DFT results

- NbNiCuAl (P-6m2): PBEsol+DMFT largest lasting moment of a d shell in the paramagnet 0.120 μB, largest instantaneous moment of a d shell 1.775 μB, mass enhancement of the quasiparticles 1.185
- LiCuGa2Se4 (I-42m), +0.5% [100] uniaxial strain: HSE06 computed band gap 1.58 eV
- Ti2CN (Pnnm), on the lattice of Zr2CN: LDA (VWN) density of states within about 0.2 eV of the Fermi level 0.439 states/eV per atom
- MnCd3O4 (Pmmm): r²SCAN (remark: not the ground state) density of states within about 0.2 eV of the Fermi level 0.111 states/eV per atom, spin polarisation near the Fermi level 89.96 %, largest spin moment on one atom 4.409 μB
- LaWO4 (Cmmm): r²SCAN (remark: doubtful: a missing or small moment may come from starting with too little spin, or none) density of states within about 0.2 eV of the Fermi level 0.394 states/eV per atom
- MoTiSiGe3 (C2): PBEsol formation energy -0.40 eV per atom
- BeZnSn2N4 (I-4): PBEsol mean electron effective mass 0.09 electron masses
- Be2SnGeSb2As2 (C2): PBEsol computed band gap 0.00 eV